First-principles data

GGA-PBEsol run on K3AlGa2Sb3H3 in Cm (remark: doubtful) finished: average high-frequency dielectric constant = 8.227, polarization-averaged long-wavelength refractive index = 2.868
EV93 run on ThCdK₂Te₄ in P2/m, no. 10 finished: average high-frequency dielectric constant = 6.477, polarization-averaged long-wavelength refractive index = 2.545
GGA-PBEsol run on Zn₄As₂IBr in I4̄, no. 82, +1.6% (100) biaxial strain, out-of-plane dimension fixed (remark: doubtful) finished: average high-frequency dielectric constant = 7.852, polarization-averaged long-wavelength refractive index = 2.802
GGA-PBEsol run on Be3HgTe4 in P-43m, +3% biaxial strain in the (110) plane (remark: doubtful) finished: average high-frequency dielectric constant = 9.392, polarization-averaged long-wavelength refractive index = 3.065
GGA-PBEsol run on BaMg₂AsBi in P3m1, no. 156 (remark: doubtful) finished: average high-frequency dielectric constant = 11.83, lattice thermal conductivity at room temperature, averaged over x, y and z = 3.177 W/(m·K), κ_L perpendicular to c at room temperature = 3.280 W/(m·K), κ_L along the c axis at room temperature = 2.971 W/(m·K), κ_l,avg (300 K, no isotope scattering) = 3.195 W/(m·K), polarization-averaged long-wavelength refractive index = 3.440
GGA-PBEsol run on BeNa₄As₂ in R3̄m, no. 166 (remark: doubtful) finished: average high-frequency dielectric constant = 5.845, polarization-averaged long-wavelength refractive index = 2.418
GGA-PBEsol run on In₂NaI₂Cl in C2/c, no. 15 finished: average high-frequency dielectric constant = 7.056, polarization-averaged long-wavelength refractive index = 2.656
GGA-PBEsol run on AgAlO2 in Pna21, +4.5% uniaxial strain along [001] (remark: doubtful) finished: average high-frequency dielectric constant = 4.612, polarization-averaged long-wavelength refractive index = 2.148